Calculated properties

Crystal	Space group	Case	experiment	Method	Remark	Calculated band gap [eV]
cubic HgCsCl3	Pm-3m, no. 221	-	-	M06-SX	doubtful	1.00
CrSnInF6	P3, no. 143	-	-	DD-r²SCANH	-	4.39
ordered AlP0.5As0.5	P3m1, no. 156	-2.4% (0001) biaxial strain	-	DFT (r2SCAN)	-	1.91
ordered Sr2Zn0.5Cd0.5Bi2	Cm, no. 8	-	-	hybrid DFT (HSE06)	-	0.41
IrSnTe	P21/c	-4.5% biaxial strain in the (001) plane	-	hybrid DFT (HSE06)	-	0.40
Ga2CdGeAs4	I-42m, no. 121	using the CdGa2SnAs4 cell parameters	-	DFT (LDA)	-	0.00
SrCaZr2N4	P4mm	on the lattice of SrCaTi2N4	-	r²SCAN0	-	3.18
Al2GaAsSb2	P3m1, no. 156	-	-	DFT-PBEsol	-	0.00
Zr2Hf	P6/mmm, no. 191	-	Zr2Hf (phase not stated): band gap = 0 eV (a metal, no gap)	HISS	-	0.00
Mg2BN2Br	C2/c, no. 15	at 4 GPa	-	B3LYP	-	5.29
AlCo4Nb	F-43m, no. 216	-	-	hybrid DFT (HSE06)	-	0.00
CuPN2	I-42d, no. 122	-	-	r²SCAN+rVV10	-	2.13